Computed values

| formula | symmetry | method | net spin moment [μB per atom] |
|---|---|---|---|
| TiI2Cl | Cmcm | r2SCAN+U+rVV10 | 0.00 |